{"compound": "ordered InTe0.5Se0.5", "space_group": "R3m, No. 160", "method": "PBE+D3(BJ)", "lowest optical phonon at the zone centre (negative if imaginary) [cm⁻¹]": 35.80}
{"compound": "TiNb2CN2", "space_group": "P-3m1, No. 164", "method": "MACE-MPA-0 (machine-learned potential)", "lowest optical phonon at the zone centre (negative if imaginary) [cm⁻¹]": 71.39}